Calculated properties

IrCo (R-3m); PET-OMat-S (machine-learned potential); average volume per atom 12.9 Å³/atom
Co4NiAl5 (P4/m), -3.6% biaxial strain in the (001) plane, other dimensions held; TPSS; N(E) within ~0.2 eV of E_F 0.455 states/eV per atom; spin polarisation in the vicinity of the Fermi level 38.35 %; maximum site-projected spin moment 0.288 μB
Ca5Co3Ge4O16 (P-1); PBE+U; maximum site-projected spin moment 2.740 μB
La2AlAs3 (P-6m2), at 0.5 GPa; r²SCAN; N(E) within ~0.2 eV of E_F 0.374 states/eV per atom
ordered Hg0.375Zn0.625S (P3m1), +1% (0001) biaxial strain; AM05; E_strain 1.454 meV/atom; mean in-plane stress σ_∥ (positive = tensile) 1.035 GPa
IrNiGe2 (Pmn21); revPBE (remark: doubtful); N(E) within ~0.2 eV of E_F 0.191 states/eV per atom
Na2CrV2O8 (Pba2); PBE+U; average volume per atom 16.3 Å³/atom
TiCrSb2 (P-3m1); r²SCAN (remark: doubtful); magnetic moment per atom 0.47 μ_B/atom